{"compound": "α-cristobalite SiO2(101) with 4.9 single silanols per nm²", "system": "N atom (in C12H34HfN4; bonded to 2 C and Hf; one of 2 alike) of reacted Hf(NEtMe)4 (turned into C12H34HfN4 (with H2 from the slab, on O)), coverage 0.61 per nm²", "method": "PBEsol ΔSCF on r2SCAN+rVV10 geometries", "remark": "its lab check passed, but had no case like this; other products may be lower", "core-level N 1s binding energy (from the vacuum level of the adsorbate-free surface, calibrated to one measured line) [eV]": 403.95}
{"compound": "clean MgO(100) slab", "system": "N atom (bonded to 2 C and Zr, and to Mg of the surface; one of 3 alike) of intact adsorbed Zr(NEtMe)4, adsorbed at a surface density of 0.71 × 10¹⁴ per cm²", "method": "r2SCAN ΔSCF on r2SCAN+rVV10 geometries", "remark": "its lab check passed, but had no case like this", "core-level N 1s binding energy (from the vacuum level of the adsorbate-free surface, calibrated to one measured line) [eV]": 402.30}
{"compound": "clean RuAl(110) slab", "system": "N atom (in C6H18N3Sn; bonded to 2 C and Sn, and to Al of the surface) of reacted Sn(NMe2)4 (split into C6H18N3Sn (on Al and Ru) and C2H6N (on Al and Ru)), adsorbed at a surface density of 1.00 × 10¹⁴ per cm²", "method": "r2SCAN ΔSCF on r2SCAN+rVV10 geometries", "remark": "its lab check passed, but had no case like this; other products may be lower", "core-level N 1s binding energy (from the Fermi level, calibrated to one measured line) [eV]": 397.98}
{"compound": "clean CoSi₂(111) with the surface stacking sequence Si/Co/Si", "system": "N atom (bonded to 2 C and Hf) of intact adsorbed Hf(NMe2)4, adsorbed at a surface density of 0.91 × 10¹⁴ per cm²", "method": "r2SCAN ΔSCF on r2SCAN+rVV10 geometries", "remark": "its lab check passed, but had no case like this; the hole is probably overscreened in this small cell", "core-level N 1s binding energy (from the Fermi level, calibrated to one measured line) [eV]": 398.16}